Simulation summary

When Cu3Au-type Pt3Ti is calculated with r2SCAN meta-GGA (remark: doubtful: the average over energy may be far from the value at the Fermi level itself, and can even change the other way), the density of states within about 0.4 eV of the Fermi energy is 0.668 states/eV per atom. We ran rev-vdW-DF2 on a sheet of Ni2SnTe2 and found that its calculated bandgap energy is 0.00 eV. When FeWTa2 (space group P4/mmm) is calculated with MACE-MPA-0 (machine-learned potential), the elastic modulus C44 is 76.38 GPa, the max. Γ phonon freq. (computed cell) is 254.5 cm-1, the isotropic Poisson ratio (VRH) is 0.343, the vL (polycrystal) is 5.123 km/s, the vt (polycrystal) is 2.506 km/s and the ΘD (elastic) is 333.8 K. When Pt2TiS6 (space group R-3) is calculated with PBEsol+DMFT, the calculated bandgap energy is 0.99 eV. We ran r2SCAN meta-GGA on MnCoFe2Al8 (space group P4/mmm) (1 + 1 superlattice) (remark: doubtful) and found that its volume is 12.9 Å^3/atom. When Ba2KCsSb2 (space group P-3m1) (SL with (m, n) = (1, 1)) is calculated with HSEsol, the volume is 39.1 Å^3/atom. We ran DFT (PBEsol) on NiFeGe2 (space group P6/mmm) (SL with (m, n) = (2, 2)) and found that its volume is 13.8 Å^3/atom. When Pb2Ir3Co3Ca4 (space group R-3m) (SL with (m, n) = (1, 1)) is calculated with MACE-MPA-0 (machine-learned potential), the formation energy is -0.09 eV atom⁻¹. We ran HSE06 hybrid DFT on Co2MoCrTi4 (space group P4/mmm) (SL with (m, n) = (1, 1)) and found that its magnetic moment is 0.46 Bohr magnetons per atom. We ran HISS+SOC on a sheet of LuOBr (two layers, parallel, Br over O) and found that its ionization potential (IP) is 8.24 eV. When WVB4 (space group Pmmm) (SL with (m, n) = (1, 1)) is calculated with DFT (PBEsol), the formation energy is -0.48 eV atom⁻¹. We ran r2SCAN meta-GGA on MnCoPt2 (space group P4/mmm) (remark: not the ground state; doubtful) and found that its volume is 14.2 Å^3/atom. We ran HSE06+BSE on a 2D slab of NbS2H and found that its lowest direct exciton binding energy is 0.702 eV and its excitation energy of the lowest-lying bright excitonic state is 3.009 eV. When KHSO3 (space group P-1) is calculated with r2SCAN meta-GGA (remark: doubtful), the hole eff. mass (directional harmonic avg.) is 4.437 m₀. We ran EAM (force field) on NiPt2Pd2Fe3 (space group I4mm) (SL with (m, n) = (1, 1)) and found that its G_VRH is 55.23 GPa, its VRH Young's modulus is 150.6 GPa, its max. Γ phonon freq. (computed cell) is 243.9 cm-1, its isotropic Poisson ratio (VRH) is 0.364, its vL (polycrystal) is 4.412 km/s and its vt (polycrystal) is 2.042 km/s. When AlB2 (space group P6/mmm) is calculated with AM05, the calculated bandgap energy is 0.00 eV. When RhCoZr4 (space group P4/mmm) (SL with (m, n) = (1, 1)) is calculated with MACE-MPA-0 (machine-learned potential), the formation energy is -0.38 eV atom⁻¹. We ran EAM (force field) on Pt2NiCo (space group Pmmm) (SL with (m, n) = (2, 2)) and found that its volume is 12.7 Å^3/atom. We ran r2SCAN meta-GGA on Ir4CaSr2Ba (space group Pm) (SL with (m, n) = (2, 2)) and found that its calculated bandgap energy is 0.00 eV. We ran PET-MAD-S 1.6+D3(BJ) (machine-learned potential) on SrY2S4 (space group P2/m) and found that its formation energy is -2.53 eV atom⁻¹. When GaTiZrC (space group Pm) (SL with (m, n) = (1, 1)) is calculated with SevenNet-0 (machine-learned potential), the volume is 15.5 Å^3/atom. We ran LAK on V2LuLaO8 (space group P2/c) (SL with (m, n) = (2, 2)) (remark: doubtful: it includes the strain energy of another functional's geometry) and found that its formation energy is -3.34 eV atom⁻¹. When HgAsP (space group I2_12_12_1) is calculated with r2SCAN meta-GGA, the volume is 24.3 Å^3/atom. When Sn2Ir (space group Fm-3m) is calculated with rSCAN, the formation energy is -0.32 eV atom⁻¹.